Computed values

Zr2ZnN (P63/mmc) / HSE12s / electronic DOS in a window of about ±0.2 eV centered on the Fermi energy: 0.332 states/eV per atom
MoTi₂Ge₂ (C2/m, #12) / HSEsol / electronic DOS in a window of about ±0.2 eV centered on the Fermi energy: 0.435 states/eV per atom
TiZrSi₄ (C2/m, #12) / HSE06 / electronic DOS in a window of about ±0.2 eV centered on the Fermi energy: 0.387 states/eV per atom
InZnF₆ (R3̄, #148), [0001], [11̄00] shear strain component = +3.6% / r²SCAN+D3(BJ) / electronic DOS in a window of about ±0.2 eV centered on the Fermi energy: 0.934 states/eV per atom / energy relative to the unstrained structure: 2.173 meV per atom / shear stress τ: 1.478 GPa
AlCu₃NbTi (Amm2, #38) / HSE12s / electronic DOS in a window of about ±0.2 eV centered on the Fermi energy: 0.431 states/eV per atom
HfCo₂Si₂ (I4/mmm, #139), +1.5% biaxial strain in (100), no Poisson relaxation / r²SCAN+rVV10 / electronic DOS in a window of about ±0.2 eV centered on the Fermi energy: 0.433 states/eV per atom / energy relative to the unstrained structure: 8.663 meV per atom / average of the two in-plane principal stresses (tension taken as positive): 6.915 GPa
LaIrPt (Imma) / r²SCAN+SOC / electronic DOS in a window of about ±0.2 eV centered on the Fermi energy: 0.586 states/eV per atom
CuSrGe (P6₃/mmc, #194), +1.6% biaxial strain in (112̄0), no Poisson relaxation / r²SCAN / electronic DOS in a window of about ±0.2 eV centered on the Fermi energy: 0.713 states/eV per atom / energy relative to the unstrained structure: 4.592 meV per atom / average of the two in-plane principal stresses (tension taken as positive): 1.911 GPa
D022 Pd₃Ta (I4/mmm, #139) / r²SCAN+SOC / electronic DOS in a window of about ±0.2 eV centered on the Fermi energy: 0.336 states/eV per atom / Fermi velocity averaged over the Fermi surface: 5.538 10⁵ m/s
InZnY₂ (Fm3̄m, #225), under biaxial strain of +0.5% in the (110) plane / TASK / electronic DOS in a window of about ±0.2 eV centered on the Fermi energy: 0.555 states/eV per atom / Fermi velocity averaged over the Fermi surface: 4.719 10⁵ m/s
RhPdCa₂ (Fm3̄m, #225) / HSE06 / electronic DOS in a window of about ±0.2 eV centered on the Fermi energy: 0.280 states/eV per atom / shear modulus (VRH average): 23.40 GPa / isotropic Young's modulus in the Voigt–Reuss–Hill (VRH) scheme: 62.68 GPa / C11: 85.51 GPa / C12: 54.86 GPa / C44: 31.08 GPa
Mg2Y2LuIn (P-3m1), +1.5% biaxial strain in the (0001) plane / PBEsol / electronic DOS in a window of about ±0.2 eV centered on the Fermi energy: 0.840 states/eV per atom / energy relative to the unstrained structure: 4.855 meV per atom / average of the two in-plane principal stresses (tension taken as positive): 1.973 GPa
Cu₂Pt₃La (P6/mmm, #191), using the LaNi₃Cu₂ cell parameters / r²SCAN / electronic DOS in a window of about ±0.2 eV centered on the Fermi energy: 0.440 states/eV per atom / polarization-averaged intraband plasma energy: 5.181 eV / Drude plasma frequency for light polarized in the basal plane: 4.431 eV / ωp ∥ c: 6.425 eV / orientationally averaged ρλ figure of merit: 11.43 10⁻¹⁶ Ω m² / basal-plane ρλ: 14.93 10⁻¹⁶ Ω m²
In₄Sc₃Y (I4/mmm, #139) / PBEsol / electronic DOS in a window of about ±0.2 eV centered on the Fermi energy: 0.878 states/eV per atom / shear modulus (VRH average): 35.06 GPa / isotropic Young's modulus in the Voigt–Reuss–Hill (VRH) scheme: 90.14 GPa / C11: 100.3 GPa / C12: 41.03 GPa / C13: 64.55 GPa
Al₃WHf₂ (R3̄m, #166), -1.5% uniaxial strain parallel to [0001] / SG4 / electronic DOS in a window of about ±0.2 eV centered on the Fermi energy: 0.642 states/eV per atom / energy relative to the unstrained structure: 2.884 meV per atom / longitudinal stress in uniaxial tension (+) or compression (−): -3.628 GPa
delafossite CoPtO₂, at 15 GPa / HSE06 / electronic DOS in a window of about ±0.2 eV centered on the Fermi energy: 0.060 states/eV per atom
CdSnAsSb (R3m) / BLYP / electronic DOS in a window of about ±0.2 eV centered on the Fermi energy: 0.097 states/eV per atom / shear modulus (VRH average): 15.82 GPa / isotropic Young's modulus in the Voigt–Reuss–Hill (VRH) scheme: 40.97 GPa / C11: 66.24 GPa / C12: 27.02 GPa / C13: 15.66 GPa
Zn₂AuAgZr₂ (P6̄m2, #187), at 7.5 GPa / r²SCAN+rVV10 / electronic DOS in a window of about ±0.2 eV centered on the Fermi energy: 0.494 states/eV per atom
NiFeRe (P3m1, #156) / r²SCAN (remark: not the ground state) / electronic DOS in a window of about ±0.2 eV centered on the Fermi energy: 0.911 states/eV per atom / Fermi velocity averaged over the Fermi surface: 3.568 10⁵ m/s / spin polarisation near the Fermi level: -27.80 % / largest local magnetic moment (spin contribution): 3.021 μB
D022 Pd₃V, under biaxial strain of -2% in the (001) plane / LDA (VWN) / electronic DOS in a window of about ±0.2 eV centered on the Fermi energy: 0.905 states/eV per atom / Fermi velocity averaged over the Fermi surface: 2.893 10⁵ m/s / largest local magnetic moment (spin contribution): 0.000 μB
Sn₅GeSi₃C (Cm, #8), at 0.5 GPa / SG4 / electronic DOS in a window of about ±0.2 eV centered on the Fermi energy: 0.069 states/eV per atom
gallium monoarsenide (P6₃/mmc, #194) / revTPSS / electronic DOS in a window of about ±0.2 eV centered on the Fermi energy: 0.421 states/eV per atom / Fermi velocity averaged over the Fermi surface: 8.124 10⁵ m/s
Sn₂TiSe₆ (C2/m, #12), under biaxial strain of -1% in the (001) plane / rVV10 / electronic DOS in a window of about ±0.2 eV centered on the Fermi energy: 0.370 states/eV per atom / energy relative to the unstrained structure: 1.297 meV per atom / average of the two in-plane principal stresses (tension taken as positive): -0.772 GPa
La2AgSi (Fm-3m) / optB88-vdW / electronic DOS in a window of about ±0.2 eV centered on the Fermi energy: 0.980 states/eV per atom / Fermi velocity averaged over the Fermi surface: 2.481 10⁵ m/s